MACE-MPA-0 (machine-learned potential) run on B1 C1 Nb4 Si2 (P312, #149) finished: elastic stiffness coefficient c44 = 128.6 GPa, Poisson's ratio (Voigt–Reuss–Hill average) = 0.273, longitudinal wave velocity of the polycrystalline aggregate = 6.300 km s⁻¹, transverse sound velocity v_t of the polycrystalline aggregate = 3.519 km s⁻¹, Debye temperature (elastic) = 481.0 K
SevenNet-l3i5 (machine-learned potential) run on Br2 Cl2 Cr1 Rb2 (I4/mmm, #139), cell parameters taken from Rb₂MgCl₂Br₂ finished: elastic stiffness coefficient c44 = 1.28 GPa, Poisson's ratio (Voigt–Reuss–Hill average) = 0.363
MACE-MPA-0 (machine-learned potential) run on Al2 Pt1 Sc6 (P6̄2m, #189) finished: elastic stiffness coefficient c44 = 39.07 GPa, Poisson's ratio (Voigt–Reuss–Hill average) = 0.300, longitudinal wave velocity of the polycrystalline aggregate = 4.807 km s⁻¹, transverse sound velocity v_t of the polycrystalline aggregate = 2.570 km s⁻¹, Debye temperature (elastic) = 308.1 K
PET-OMAD-S (machine-learned potential) run on Sb4 Sc5 Se1 (I4/m, #87) finished: elastic stiffness coefficient c44 = 25.18 GPa, Poisson's ratio (Voigt–Reuss–Hill average) = 0.258, longitudinal wave velocity of the polycrystalline aggregate = 4.691 km s⁻¹, transverse sound velocity v_t of the polycrystalline aggregate = 2.679 km s⁻¹, Debye temperature (elastic) = 309.4 K
SevenNet-l3i5 (machine-learned potential) run on Co7 Cu1 N2 (P4/mmm, #123) finished: elastic stiffness coefficient c44 = 50.90 GPa, Poisson's ratio (Voigt–Reuss–Hill average) = 0.371, longitudinal wave velocity of the polycrystalline aggregate = 5.730 km s⁻¹, transverse sound velocity v_t of the polycrystalline aggregate = 2.593 km s⁻¹, Debye temperature (elastic) = 400.4 K
PET-MAD-S 1.6 (machine-learned potential) run on As1 Cu1 Ga2 S2 (I4̄m2, #119) finished: elastic stiffness coefficient c44 = 47.54 GPa, Poisson's ratio (Voigt–Reuss–Hill average) = 0.286, longitudinal wave velocity of the polycrystalline aggregate = 5.030 km s⁻¹, transverse sound velocity v_t of the polycrystalline aggregate = 2.755 km s⁻¹, Debye temperature (elastic) = 336.3 K
PET-OMat-S (machine-learned potential) run on LaNiRuSn2 (P4/nmm) finished: elastic stiffness coefficient c44 = 25.07 GPa, Poisson's ratio (Voigt–Reuss–Hill average) = 0.355, longitudinal wave velocity of the polycrystalline aggregate = 4.092 km s⁻¹, transverse sound velocity v_t of the polycrystalline aggregate = 1.941 km s⁻¹, Debye temperature (elastic) = 234.4 K
PET-MAD-S 1.6 (machine-learned potential) run on Pd4 Sc3 Ti1 (I4/mmm, #139) finished: elastic stiffness coefficient c44 = 39.46 GPa, Poisson's ratio (Voigt–Reuss–Hill average) = 0.363, longitudinal wave velocity of the polycrystalline aggregate = 4.607 km s⁻¹, transverse sound velocity v_t of the polycrystalline aggregate = 2.139 km s⁻¹, Debye temperature (elastic) = 277.2 K
MACE-MPA-0 (machine-learned potential) run on Ni2AuIn2 (P3m1) finished: elastic stiffness coefficient c44 = 37.18 GPa, Poisson's ratio (Voigt–Reuss–Hill average) = 0.334, longitudinal wave velocity of the polycrystalline aggregate = 3.845 km s⁻¹, transverse sound velocity v_t of the polycrystalline aggregate = 1.920 km s⁻¹, Debye temperature (elastic) = 247.0 K
PET-OMat-S+D3(BJ) (machine-learned potential) run on Hf2 S2 Se4 Sn1 (P3m1, #156) finished: elastic stiffness coefficient c44 = 13.11 GPa, Poisson's ratio (Voigt–Reuss–Hill average) = 0.239
PET-MAD-S 1.6+D3(BJ) (machine-learned potential) run on At2 Ba1 (P3̄m1, #164) finished: elastic stiffness coefficient c44 = 5.38 GPa, Poisson's ratio (Voigt–Reuss–Hill average) = 0.329
MACE-MPA-0 (machine-learned potential) run on Si3 Y1 (I4/mmm, #139) finished: elastic stiffness coefficient c44 = 52.56 GPa, Poisson's ratio (Voigt–Reuss–Hill average) = 0.282, longitudinal wave velocity of the polycrystalline aggregate = 6.263 km s⁻¹, transverse sound velocity v_t of the polycrystalline aggregate = 3.451 km s⁻¹, Debye temperature (elastic) = 439.7 K
PET-OMat-S (machine-learned potential) run on Cr1 P1 Pt4 Rh1 (P4/mmm, #123) finished: elastic stiffness coefficient c44 = 69.29 GPa, Poisson's ratio (Voigt–Reuss–Hill average) = 0.329, longitudinal wave velocity of the polycrystalline aggregate = 4.376 km s⁻¹, transverse sound velocity v_t of the polycrystalline aggregate = 2.211 km s⁻¹, Debye temperature (elastic) = 299.0 K
SevenNet-l3i5 (machine-learned potential) run on Sr2IrO4 (I4/mmm) finished: elastic stiffness coefficient c44 = 46.47 GPa, Poisson's ratio (Voigt–Reuss–Hill average) = 0.312, longitudinal wave velocity of the polycrystalline aggregate = 5.360 km s⁻¹, transverse sound velocity v_t of the polycrystalline aggregate = 2.799 km s⁻¹, Debye temperature (elastic) = 384.4 K
PET-OMat-S (machine-learned potential) run on TaTiW2Co8 (P3m1) finished: elastic stiffness coefficient c44 = 73.19 GPa, Poisson's ratio (Voigt–Reuss–Hill average) = 0.301, longitudinal wave velocity of the polycrystalline aggregate = 5.389 km s⁻¹, transverse sound velocity v_t of the polycrystalline aggregate = 2.874 km s⁻¹, Debye temperature (elastic) = 415.3 K
PET-OMat-S (machine-learned potential) run on Ca1 Pt3 Zr2 (P4/mmm, #123) finished: elastic stiffness coefficient c44 = 24.31 GPa, Poisson's ratio (Voigt–Reuss–Hill average) = 0.361, longitudinal wave velocity of the polycrystalline aggregate = 3.719 km s⁻¹, transverse sound velocity v_t of the polycrystalline aggregate = 1.736 km s⁻¹, Debye temperature (elastic) = 213.0 K
PET-OMAD-S (machine-learned potential) run on PtZn8 (I4/mmm) finished: elastic stiffness coefficient c44 = 28.39 GPa, Poisson's ratio (Voigt–Reuss–Hill average) = 0.413, longitudinal wave velocity of the polycrystalline aggregate = 3.723 km s⁻¹, transverse sound velocity v_t of the polycrystalline aggregate = 1.436 km s⁻¹, Debye temperature (elastic) = 201.8 K
PET-MAD-S 1.6 (machine-learned potential) run on Au1 P1 Pd5 (P4/mmm, #123) finished: elastic stiffness coefficient c44 = 36.26 GPa, Poisson's ratio (Voigt–Reuss–Hill average) = 0.360, longitudinal wave velocity of the polycrystalline aggregate = 4.394 km s⁻¹, transverse sound velocity v_t of the polycrystalline aggregate = 2.053 km s⁻¹, Debye temperature (elastic) = 276.9 K
PET-OMAD-S (machine-learned potential) run on Ir2 Ti1 Y1 Zr1 (I4̄m2, #119) finished: elastic stiffness coefficient c44 = 21.45 GPa, Poisson's ratio (Voigt–Reuss–Hill average) = 0.401, longitudinal wave velocity of the polycrystalline aggregate = 4.210 km s⁻¹, transverse sound velocity v_t of the polycrystalline aggregate = 1.710 km s⁻¹, Debye temperature (elastic) = 211.7 K
MACE-MPA-0 (machine-learned potential) run on Sc2InS (R-3m) finished: elastic stiffness coefficient c44 = 56.21 GPa, Poisson's ratio (Voigt–Reuss–Hill average) = 0.265, longitudinal wave velocity of the polycrystalline aggregate = 5.336 km s⁻¹, transverse sound velocity v_t of the polycrystalline aggregate = 3.018 km s⁻¹, Debye temperature (elastic) = 361.8 K
r2SCAN run on F6 Ir1 Mg1 (R3̄, #148) finished: elastic stiffness coefficient c44 = 48.03 GPa, largest single-site spin moment (m_max) = 0.601 μ_B, Poisson's ratio (Voigt–Reuss–Hill average) = 0.158, longitudinal wave velocity of the polycrystalline aggregate = 3.571 km s⁻¹, transverse sound velocity v_t of the polycrystalline aggregate = 2.276 km s⁻¹, Debye temperature (elastic) = 321.3 K
MACE-MPA-0 (machine-learned potential) run on Fe2 Ni1 Sn1 (P4/mmm, #123) finished: elastic stiffness coefficient c44 = 85.14 GPa, Poisson's ratio (Voigt–Reuss–Hill average) = 0.364
EAM (force field) run on TiPt2Al5 (I4/mmm) (remark: doubtful: it relaxed to a cell whose proportions differ from the given one's by over 8%) finished: elastic stiffness coefficient c44 = 44.76 GPa, Poisson's ratio (Voigt–Reuss–Hill average) = 0.363, longitudinal wave velocity of the polycrystalline aggregate = 4.873 km s⁻¹, transverse sound velocity v_t of the polycrystalline aggregate = 2.259 km s⁻¹, Debye temperature (elastic) = 301.4 K
r2SCAN run on C14 Nb₂Co₃Si finished: elastic stiffness coefficient c44 = 96.10 GPa, Poisson's ratio (Voigt–Reuss–Hill average) = 0.281, longitudinal wave velocity of the polycrystalline aggregate = 6.983 km s⁻¹, transverse sound velocity v_t of the polycrystalline aggregate = 3.851 km s⁻¹, Debye temperature (elastic) = 549.5 K
SevenNet-0 (machine-learned potential) run on Au1 Cs4 O2 Rb1 Te1 (P4/mmm, #123) finished: elastic stiffness coefficient c44 = 5.16 GPa, Poisson's ratio (Voigt–Reuss–Hill average) = 0.313, longitudinal wave velocity of the polycrystalline aggregate = 2.316 km s⁻¹, transverse sound velocity v_t of the polycrystalline aggregate = 1.208 km s⁻¹, Debye temperature (elastic) = 118.1 K
r2SCAN run on Au2AgSb (P4/mmm), on the lattice of Pd2AgSb finished: elastic stiffness coefficient c44 = 54.40 GPa
PBEsol run on GaAl3SbAs3 (P3m1) finished: elastic stiffness coefficient c44 = 28.01 GPa, Poisson's ratio (Voigt–Reuss–Hill average) = 0.278, empirically estimated Vickers hardness = 5.099 GPa, longitudinal wave velocity of the polycrystalline aggregate = 5.094 km s⁻¹, transverse sound velocity v_t of the polycrystalline aggregate = 2.827 km s⁻¹, Debye temperature (elastic) = 323.1 K
PET-OMat-S (machine-learned potential) run on C2 Ga1 Pb1 Sc4 (P6̄m2, #187) finished: elastic stiffness coefficient c44 = 41.45 GPa, Poisson's ratio (Voigt–Reuss–Hill average) = 0.232, longitudinal wave velocity of the polycrystalline aggregate = 5.348 km s⁻¹, transverse sound velocity v_t of the polycrystalline aggregate = 3.161 km s⁻¹, Debye temperature (elastic) = 395.9 K
PBEsol run on TaMoNiAl (F-43m) finished: elastic stiffness coefficient c44 = 74.59 GPa, Poisson's ratio (Voigt–Reuss–Hill average) = 0.339, longitudinal wave velocity of the polycrystalline aggregate = 5.323 km s⁻¹, transverse sound velocity v_t of the polycrystalline aggregate = 2.627 km s⁻¹, Debye temperature (elastic) = 360.4 K
MACE-MPA-0 (machine-learned potential) run on Al1 Mg2 Na1 Te4 (I4̄2m, #121) finished: elastic stiffness coefficient c44 = 14.84 GPa, Poisson's ratio (Voigt–Reuss–Hill average) = 0.342, longitudinal wave velocity of the polycrystalline aggregate = 3.343 km s⁻¹, transverse sound velocity v_t of the polycrystalline aggregate = 1.637 km s⁻¹, Debye temperature (elastic) = 167.6 K
PET-OMat-S (machine-learned potential) run on Ag2 Al3 Zn3 (R32, #155) finished: elastic stiffness coefficient c44 = 36.19 GPa, Poisson's ratio (Voigt–Reuss–Hill average) = 0.328, longitudinal wave velocity of the polycrystalline aggregate = 4.338 km s⁻¹, transverse sound velocity v_t of the polycrystalline aggregate = 2.193 km s⁻¹, Debye temperature (elastic) = 288.1 K
SevenNet-l3i5 (machine-learned potential) run on Ag1 Ca1 S2 (P4/mmm, #123) finished: elastic stiffness coefficient c44 = 14.12 GPa, Poisson's ratio (Voigt–Reuss–Hill average) = 0.337, longitudinal wave velocity of the polycrystalline aggregate = 5.006 km s⁻¹, transverse sound velocity v_t of the polycrystalline aggregate = 2.480 km s⁻¹, Debye temperature (elastic) = 300.1 K